Calculated properties

According to r²SCAN+rVV10 with HSE06 band edges, Fm-3m NaF(100) on P63mc MgTe(10-10), fit 2 has a valence-band offset (NaF minus MgTe) of -4.83 eV and a conduction-band offset (NaF minus MgTe) of 0.895 eV.
At the r²SCAN+rVV10 level, Mo(110) on LiTaO3(10−10) (lithium niobate structure) (remark: this method failed a lab check: a work of adhesion's change between two substrates) shows a work of separation of 1.79 J/m², a W_adh (upper limit 2 × metal surface energy) of 1.79 J/m² and an equilibrium wetting angle θeq of 118 °.
According to r²SCAN+rVV10 with HSE06 band edges, the R-3m PdCoO2 (0001)/Ia-3 In2O3 (100) contact, coincidence cell 2 (remark: this method failed a lab check: a barrier's change between two metals on one substrate) has an n-type SBH of -0.0224 eV and a p-type SBH of 2.63 eV.
At the r²SCAN+rVV10 level, a vertical WTeS/PtSeTe heterostructure of monolayers shows a binding energy Eb of 16.3 meV/Å², an interfacial distance of 3.52 angstrom and a potential step due to the interface dipole of 0.157 eV.
At the r²SCAN+rVV10 with HSE06 band edges level, the Fm-3m Co2FeAl (110)/P-4m2 InGaAs2 (112) [zincblende (110)] contact (remark: this method failed a lab check: a barrier's change between two metals on one substrate) shows an n-type SBH of -0.288 eV and a p-type SBH of 0.848 eV.
At the r²SCAN+rVV10 level, Fm-3m LiF(100) on Pnma La2TiO5(100) shows a work of separation of 0.653 J/m², a minimum interfacial distance of 1.87 angstrom and an interface dipole potential step ΔV of -0.604 eV.
According to r²SCAN+rVV10, Au (111) deposited on N-terminated ε-Fe2N-structured Ta2N (0001) has a work of separation of 1.28 J/m², a W_adh (upper limit 2 × metal surface energy) of 1.28 J/m², an equilibrium wetting angle θeq of 87.5 ° and a film–substrate separation of 1.92 angstrom.
According to r²SCAN+rVV10, Fm-3m Pt (111) grown on Pmc21 AlGaN2 (110) [wurtzite (10-10)], coincidence cell 2 has a minimum interfacial distance of 2.11 angstrom and an interface dipole potential step ΔV of 0.986 eV.
At the DFT (r2SCAN) level, the (001) surface of Ti5Ru6Bi2 [I4/mmm] shows a WF of 3.62 eV.
According to r²SCAN+rVV10, Cmcm NaAlF4(010) on R-3 MgTiO3(01-12), fit 2 has a work of separation of 0.693 J/m², a minimum interfacial distance of 2.16 angstrom and an interface dipole potential step ΔV of -1.11 eV.
According to r²SCAN+rVV10, V3N2 [No. 167] has a volume of 9.7 Å³ per atom.
According to r²SCAN+rVV10, Fm-3m LaS (100) grown on F-43m ZnSe (110) (remark: this method failed a lab check: work of separation) has a work of separation of 0.886 J/m².